Simulation summary

HSE06-D3(BJ)//r2SCAN+rVV10 predicts that the reaction O-H* + HfCl4 → O-HfCl3* + HCl at a full inhibitor layer of butanethiol (bound by BuSH + OH* → C4H9S* + H2O; 5.2 per nm²), less one molecule per cell, on a-InGaZnO4 with an OH site density of 6.9 sites/nm² (1.16 nm² cell) (remark: not checked against measurements; one patch of a glass that a learned potential made; the separated products may be too high; the slab has a lower form) has an overall reaction energy, separated reactants to separated products of -0.42 eV.

PBE0-D3(BJ)//ωB97X-D3(BJ) gives the gas-phase dissociative ionization e⁻ + n-C5H12 → CH3CHCH2CH2CH3⁺ + H + 2 e⁻ (parent molecule: pentane) a 0 K thermochemical threshold energy of 11.04 eV.

rev-vdW-DF2 gives SiBr2CH3* on Si-terminated C54-TiSi2(111) a Bader charge on the adsorbate (net) of -0.42 e, a work function change upon adsorption at one adsorbate per 1.36 nm² of 0.31 eV and a highest unscaled harmonic adsorbate frequency ω_max of 3030 1/cm.

r2SCAN+rVV10 predicts that PH3 on clean Ge(100)-p(2×2) with buckled dimers (coverage 0.78 per nm², intact) has a Bader charge on the adsorbate (net, positive for electron loss) of 0.18 e and a ΔE_vac on adsorption of -0.64 eV.

r2SCAN + T-matrix and Boltzmann transport gives Be on C's site in 4H-SiC (P63mc) (4H polytype, quasi-cubic (k) C site, charge +4, Be relaxed off the site, like an interstitial beside a vacancy, no free-carrier scattering, 1e20 defects/cm³, 300 K, relaxation-time approximation) (remark: this method missed its lab check on dopants that give free carriers; the defect's scattering is probably a little low) a cut-off frequency below which phonon modes account for 50% of the lattice heat conduction of 2.6 THz and a MFP below which phonons contribute 50% of the lattice thermal conductivity of 1900 nm.

LAK on r2SCAN geometries predicts that an O atom (neighbours Zn at 1.98 Å (which has 4 O), In at 2.13 Å (4 O), In at 2.26 Å (6 O), In at 2.34 Å (5 O); 2.13 Å from the defect) at an O vacancy holding one H (charge 0; as H on metal; the missing O was bonded to 1 In, 1 Ga and 2 Zn; nearest metals Zn at 1.9 Å, Ga at 2.0 Å, In at 2.1 Å, Zn at 2.3 Å and Zn at 3.4 Å) in amorphous In-Ga-Zn-O (In:Ga:Zn = 1:1:2) (remark: a learned potential made the glass; it may ionize in a larger cell; this form is never the stable one in HSE06) has an atomic s spin population ρs in the PAW sphere of 0.007 electrons and a p component of the local spin magnetization in the PAW sphere of 0.065 electrons.

r2SCAN with HSE06 band edges + a polaron self-interaction correction gives La_Ga in α-gallium sesquioxide (remark: less sure for a partly filled d or f shell; the host's gap may be too narrow) an ε(0/1+) − Ev of 1.08 eV and an Ec − ε(0/1+) of 3.56 eV.

DFT (r2SCAN) predicts that an O atom (bonded to 2 Ga and 2 Zn; to 2 Ga and 1 Zn without the defect; 2.82 Å from the defect) at an O vacancy (charge +2; the missing O was bonded to 2 Ga and 2 Zn; nearest metals Ga at 1.8 Å, Zn at 2.3 Å, Zn at 2.6 Å, Ga at 2.6 Å and Zn at 3.0 Å) in a-Ga-Zn-O (cation ratio Ga:Zn = 2:1) (remark: not checked against measurements; a learned potential made the glass; includes a lasting rearrangement of the glass; without the cell's charged background, about 0.2 eV higher per unit of positive charge; with the core hole its sign may differ) has an initial-state O 1s binding energy relative to the average for oxygen in the defect-free film of 1.29 eV and an O 1s binding energy shift in the initial-state approximation, relative to the same atom without the defect of 1.13 eV.

DFT (r2SCAN) predicts that a Ga atom (bonded to 4 O; 3.83 Å from the defect) at an O vacancy (charge 0; the missing O was bonded to 2 In and 2 Ga; nearest metals Ga at 1.5 Å, Ga at 1.9 Å, In at 2.4 Å, In at 2.5 Å and Zn at 3.5 Å) in amorphous In-Ga-Zn-O (In:Ga:Zn = 4:2:3) (remark: not checked against measurements; a learned potential made the glass; it may ionize in a larger cell; with the core hole its sign may differ) has an initial-state Ga 1s binding energy relative to the average for gallium in the defect-free film of -0.17 eV and a Ga 1s binding energy shift in the initial-state approximation, relative to the same atom without the defect of 0.05 eV.

DFT (r2SCAN) predicts that TaN (P-6m2) (WC-type structure, in hydrostatic tension) (remark: not checked against measurements; approximate; only a few wavevectors were tested) has a true stress at the onset of the first instability (soft phonon mode) of 55.4 GPa and a mean linear strain ε_eng at first instability of 10.2 %.

PBEsol on HSE06 geometries gives the (Vac_Zr–Vac_O) defect complex in hafnium zirconate (No. 7) (polar orthorhombic phase, Hf and Zr in alternate (001) planes, charge -1, spin 1/2, on the O site with 1 Hf and 2 Zr at a mean 2.11 Å, about C1 symmetry, nucleus: Zr with 8 O at 2.04 to 2.73 Å, 2.73 Å from the atom with the most spin) (remark: this charge is never the stable one; the isotropic part is numerically unsure by about 3 MHz; the isotropic part lacks core polarization) an isotropic ⁹¹Zr HFCC of 3.63 MHz.

r2SCAN-D4//ωB97X-D3(BJ) predicts that the gas-phase dissociation TiCpF2 → TiF2 + Cp (remark: not checked against measurements) has a bond dissociation energy D_0 of 4.11 eV.

HSE06 ΔSCF on r2SCAN geometries gives an O atom (neighbours Ga at 1.92 Å (which has 6 O), In at 2.08 Å (6 O), In at 2.13 Å (5 O); 3.02 Å from the defect) at interstitial H (charge -1; as H on metal; nearest metals In at 1.8 Å, Ga at 2.1 Å, Ga at 3.1 Å, Ga at 3.4 Å and Ga at 3.7 Å) in a-In-Ga-O (cation ratio In:Ga = 1:2) (remark: not checked against measurements; a learned potential made the glass; usually not the lowest form at this charge; without the cell's charged background, about 0.2 eV higher per unit of positive charge) a ΔBE(O 1s) relative to the O mean in the defect-free film of -1.35 eV.

transition-state theory with Eckart tunneling on PW6B95-D3(BJ)//ωB97X-D3(BJ) gives the abstraction NbBr5(g) + CH3(g) → NbBr4(g) + CH3Br(g) (remark: not checked against measurements) a common logarithm of the high-pressure limiting rate coefficient in cm³ molecule⁻¹ s⁻¹ at 100 °C of -12.6, a common logarithm of the high-pressure limiting rate coefficient in cm³ molecule⁻¹ s⁻¹ at 200 °C of -12.5, a common logarithm of the high-pressure limiting rate coefficient in cm³ molecule⁻¹ s⁻¹ at 300 °C of -12.5 and a common logarithm of the high-pressure limiting rate coefficient in cm³ molecule⁻¹ s⁻¹ at 400 °C of -12.4.

DFT (LDA) predicts that HfO2:Al (Pca2₁, 6.25% cation-site substitution, 1.56% of O sites vacant for charge balance) ((001) film at +1% biaxial strain, one quasi-random Hf30Al2O63 cell, single domain, axis 1 the long one and 3 along the polarization as counted from fluorite) (remark: not checked against measurements) has a clamped-film piezoelectric coefficient d33,f along the film normal of -5.28 pm/V.

harmonic transition-state theory on rev-vdW-DF2 predicts that the reaction Al(C2H5)3* → Al(C2H5)2* + C2H5* on Al/Ni-terminated NiAl(110) precovered with 5.3 C2H5 per nm² (0.94 nm² cell) (remark: this method missed its lab check on clean surfaces' barriers; the layer rearranges into a lower form than its reference; an adsorbed state may be short-lived; counts from the reactant's rearranged layer; the top may be too high, as its layer is in a higher form than the reactant's; may be too fast, as any rise to the separated fragments isn't counted) has a log10 k_fwd (s⁻¹) at 200 °C of -10.0, a log10 k_fwd (s⁻¹) at 300 °C of -6.7 and a log10 k_fwd (s⁻¹) at 400 °C of -4.3.

transition-state theory on HSE06-D3(BJ)//r2SCAN+rVV10 gives the reaction N-H* + IiPr → N* and (IiPr·H)* (IiPr = 1,3-diisopropylimidazol-2-ylidene) on a-Si3N4 with 4.3 NH2/nm² and 4.3 NH/nm² (2.33 nm² cell, gas at 10 Pa) (remark: r2SCAN+rVV10 missed its lab check on sticking probabilities; its edge-sharing tetrahedra may be unusually reactive; one patch of a glass that a learned potential made; the product can fall back, so it assumes a further step that takes 1 s; the slab has a lower form) a lg(r_net / s⁻¹) per site, competing pathways excluded, T = 150 °C of -5.4, a lg(r_net / s⁻¹) per site, competing pathways excluded, T = 250 °C of -6.9, a lg(r_net / s⁻¹) per site, competing pathways excluded, T = 350 °C of -8.0 and a lg(r_net / s⁻¹) per site, competing pathways excluded, T = 450 °C of -8.8.

ωB97X-D3(BJ) predicts that the exchange reaction MoO2Br2(g) + Al(CH3)3(g) → MoO2(CH3)Br(g) + Al(CH3)2Br(g) has a ΔSr(T = 298 K, P = 1 bar) of 11.9 J/(mol K) and a ΔZPVE from reactants to products of 2.2 kJ mol⁻¹.

DFT (r2SCAN) gives an O atom (neighbours In at 2.17 Å (which has 5 O), In at 2.21 Å (5 O), In at 2.21 Å (5 O), In at 2.25 Å (6 O); 2.99 Å from the defect) at an O vacancy (charge +1; the missing O was bonded to 1 In, 1 Ga and 1 Zn; nearest metals Zn at 1.7 Å, Ga at 2.0 Å, In at 2.2 Å, Ga at 2.8 Å and Zn at 3.5 Å) in amorphous In-Ga-Zn oxide (In:Ga:Zn = 2:1:1) (remark: not checked against measurements; a learned potential made the glass; it may ionize in a larger cell; this form is never the stable one in HSE06) a ¹⁷O isotropic hyperfine coupling constant of -30.8 MHz, a smallest-magnitude ¹⁷O A-tensor principal component of -22.9 MHz, an oxygen-17 principal hyperfine parameter A of intermediate magnitude of -23.1 MHz and a ¹⁷O HFC tensor principal value of greatest magnitude of -46.5 MHz.

DLPNO-CCSD(T)/CBS//B3LYP-D4 plus ωB97M-V/SMD solvation predicts that the aqueous cleavage of the Si-N bond of Si(NH2)3-NHSiH3 (a cluster model of silicon nitride) by HF2⁻ (3 further explicit waters, etchant at 1 mol/L, associative path) (remark: this method missed its lab check; probably overstates the barrier, as another protonated group would leave first; ωB97M-V's Si-N barriers are far below those from measured etch rates) has a Gibbs free energy barrier at 25 °C (largest rise from the reactants or any preceding minimum) of 68.2 kJ mol⁻¹ and a log₁₀(k_TST/s⁻¹) per bond (25 °C, [etchant] = 1 M) of 0.8.

B3LYP-D4/C-PCM predicts that the second intermediate in the aqueous cleavage of the Si-Si bond of SiH2-SiH2 in the ring SiH2(SiH2)3 (a cluster model of amorphous silicon) by HF (3 further explicit waters, etchant at 1 mol/L, associative path; at this point: with the bond broken and a new group on the center) has a r(Si–Si_leaving) of 4.265 Å, a length of the new Si-F bond of 1.654 Å and an angle between the newly formed bond and the leaving-group bond of 76 degrees.

r2SCAN+rVV10 gives oxygen-deficient Ga-doped rutile TiO2 (2 Ti-site Ga and 1 O vacancy in 8 f.u.) (lowest arrangement found, stress-free, space group P1, the ideal rutile cell's axes a ≤ b) (remark: this method missed its lab check; functionals disagree on whether it's polar; the cell is polar, so this may be a frozen ferroelectric's response; undoped rutile TiO2 comes out much too soft) a soft-mode frequency (E ∥ a) of 24 1/cm, a soft-mode wavenumber along b of 24 1/cm, a soft TO mode frequency for E ∥ c of 139 1/cm, a relative weight of the soft mode in the phonon part of the permittivity (E ∥ a) of 0.67, a soft-mode fraction of the ionic dielectric constant along b of 0.67 and a proportion of the ionic dielectric response along c arising from the soft phonon of 0.16.

r2SCAN+rVV10 gives single Mg atom on free-standing pristine h-BN monolayer (where it lands, in a periodic sheet of 72 atoms) an E_HOMO − E_vac (atom side) of -4.76 eV and a LUMO energy relative to the vacuum level on the atom's side of -1.33 eV.

DFT-PBEsol gives the band of the Si-O stretch of O bonded to Mo and Si (mixed with the Mo-O stretch of O bonded to Mo and Si; one mode per cell) at the reacting site after the step MoO2Cl2 → MoO2Cl* + Cl* on unpassivated Si(100) reconstructed into asymmetric dimers with p(2×2) periodicity (1.2 nm² cell) (remark: the product may have lower forms) a ⟨d⟩ of the stretching bonds of 1.689 Å.